According to r2SCAN, an additional magnesium atom in the amorphous Na₂Si₂O₅ matrix (charge 0, mean over cells' lowest sites) (remark: this method missed its lab check; a learned potential made the glass) has a NN distance around Mg of 1.93 Å.
At the HSE06 ΔSCF level, a Hf atom (bonded to 6 O at 2.02 to 2.81 Å; 3.1 Å from the defect's centre; 1.1 Å into the monoclinic HfO2 from the interface) at an O vacancy (charge -2; 3.4 Å into the monoclinic HfO2 from the interface) in a stack of amorphous SiO₂ with a monoclinic HfO₂(001) overlayer (remark: atoms' shifts narrowly missed their lab check; one small model of the interface; the frozen core made Hf's shifts 21% too large in test molecules) shows a Hf 4f core-level shift relative to the same atom in the defect-free structure of -1.43 eV.
At the HSE06 level, the zirconium–titanium complex (Zr_Hf–Ti_Hf) in m-HfO₂ (charge +1, spin 1/2, about C1 symmetry, nucleus: O with 3 Hf at 2.15 to 2.24 Å and 1 Ti at 2.24 Å, 2.83 Å from the atom with the most spin) shows a l = 1 component of the spin population in the atom's PAW sphere of 0.016 electrons.
According to r2SCAN+rVV10//rev-vdW-DF2, H2O adsorbed on Ru(10-15) precovered with 5.9 C2H5 per nm² (1.35 nm² cell) (remark: the same calculation in rev-vdW-DF2 missed its lab check on clean surfaces; the layer has a lower arrangement that the search missed; the search may have missed a lower arrangement of the layer) has an adsorption energy E_ads (negative = bound) of -0.42 eV.
At the HSE06 ΔSCF on r2SCAN geometries level, a substitutional gold impurity at the gallium site (Au_Ga) in zincblende GaP in F4̄3m, No. 216 (charge -2, atom: P with 3 Ga at 2.31 Å and 1 Au at 2.39 Å, 2.4 Å from the defect) (remark: such values missed their lab check, which had only other elements; one k-point can split like atoms by about 0.3 eV) shows a P 2p BE shift vs. pristine crystal of -0.99 eV.
At the HSE06 on r2SCAN+rVV10 geometries level, polar orthorhombic (Pca21) HfO2 with S on 3.12% of the anion sites (stress-free, Hf32O62S2 cell, uniform polarization reversal with oxygen crossing the cation planes, through Pbcm) shows a calculated VBM–CBM gap (at the transition state) of 4.16 eV.
At the r2SCAN on r2SCAN+rVV10 geometries level, intact adsorbed SiCl4 on hydroxylated monoclinic ZrO₂(1̄11) surface (4.5 bridging OH/nm²) (coverage 0.75 per nm²) (remark: partly dissociated, with a bond stretched by over 18%; a bond of the surface opens) shows a change in the vacuum energy level from the adsorbate-free to the adsorbate-covered surface of 1.02 eV.
According to LDA, a bilayer of WSiGeN4 (N-Ge-N-W-N-Si-N from the bottom) on MoSi2N4 sliding from AbBcBbA BaAcAaB to AbBcBbA CbBaBbC stacking (sites lettered from the bottom, anions in capitals, strained to a common lattice) (remark: not checked against measurements; the LDA lacks long-range dispersion) has an interlayer binding energy (in AbBcBbA BaAcAaB stacking) of 12.28 meV/Å².